r2SCAN+U gives iron orthotitanate (C2/m) a density of 4.64 g/cm^3 and an E_hull (compound itself excluded from the hull) of 89 meV per atom. When Fe2TiO4 (ulvospinel, inverse spinel, Fd-3m) is measured, the density is 4.8 g/cm³ (approximate). r2SCAN predicts that K3Ag4O8 (Cmmm) has a magnetic moment of 0.07 μB per atom. r2SCAN+U predicts that cobalt(II) orthosilicate (Imma) has a magnetic moment of 0.00 μB per atom. PBE predicts that Rb2BaBr4 (I-42d) has a density of 3.95 g/cm^3, an E_hull (compound itself excluded from the hull) of 20 meV per atom and an energy of cohesion of 3.24 eV/atom.